Calculated properties

Co(0001) on Zr-terminated SrZrO3(101) by r2SCAN+rVV10 with HSE06 band edges => electron injection barrier 2.19 eV